Si in Fd-3m, No. 227, Au dopant on the Si lattice site at the Shockley partial with 30° between its line and Burgers vector, Burgers vector 1/6⟨112⟩, line along ⟨110⟩, glide plane (111), core structure: glide set, with its core atoms paired along the line, one defect per 15.4 Å of line | r2SCAN (remark: not checked against measurements) | Fermi level above the bulk VBM at which the defect at the core changes between charge states 0 and -1 0.27 eV | bulk defect level (+1/0) above Ev 0.14 eV | bulk defect level (0/-1) above Ev 0.50 eV
formation of the [Ru(HO2)(OH)4(H2O)]⁻ anion by H⁺ release from aqueous [Ru(HO2)(OH)3(H2O)2], ligand, in any protonation state: peroxide | PBE0-D3(BJ)/SMD//B3LYP-D4 with no outer waters and a literature proton hydration energy (remark: the same calculation in ωB97M-V/SMD missed its lab check; the method's mean absolute error on like measurements is 4.1 log units) | ionisation constant pKa at 25 °C 7.8
the reaction SiF2I2* → SiFI2* + F* on Si-terminated hexagonal MoSi2(10-11) | harmonic transition-state theory on optB88-vdW//rev-vdW-DF2 (remark: the same calculation in rev-vdW-DF2 missed its lab check on barriers; an adsorbate has partly split) | base-10 logarithm of the per-site reverse rate constant in s⁻¹ at 300 °C and unit coverages -0.3
AuCu3-type Pt3Y, r2SCAN-optimized geometry | r2SCAN | ρ₀λ product (constant mean free path approximation) 10.9 ×10⁻¹⁶ Ω m²
zirconium copper antimonide Zr5CuSb3 in P63/mcm, No. 193, r2SCAN-optimized geometry | r2SCAN + SOC + Boltzmann transport with a constant mean free path (remark: the same calculation in r2SCAN missed its lab check; so anisotropic that a polycrystal's value can lie far from the mean) | weak-field ordinary Hall coefficient at 295 K with the magnetic field along the a axis 3.62 ×10⁻¹⁰ m³/C | normal Hall coefficient at 295 K in a weak magnetic field parallel to c (negative for n-type conduction) -21.4 ×10⁻¹⁰ m³/C | ordinary RH at 295 K (low-field limit, directional average, negative if electron-like) -4.72 ×10⁻¹⁰ m³/C
gaseous HfCp(NMe2)⁻, doublet, anion of: (cyclopentadienyl)(dimethylamido)hafnium | ωB97X-D3(BJ) | shortest distance from the central hafnium atom to a ligand carbon atom 2.481 angstrom | longest Hf(center)–C(ligand) distance 2.627 angstrom | interatomic distance d(Hf-N) 2.091 angstrom | cyclopentadienyl–hafnium–nitrogen angle 173 °
corundum (Al2O3), Ir interstitial (Ir_i), net magnetization 1 μB (q = +2), 0 μB (q = +1) | r2SCAN (remark: such values missed their lab check) | full width at half maximum of the emission band at 0 K for electron capture at charge +2 0.61 eV | emission FWHM at 0 K for hole capture in charge state +1 0.65 eV
a regular Si-Si bond with added O near the interface of nitrided SiO2 on Si(001), 1.2 Å into the Si from interface 1 | HISS (remark: one site in one model; shallow levels aren't counted) | charge state stable for all Fermi levels in the Si band gap 0.00 e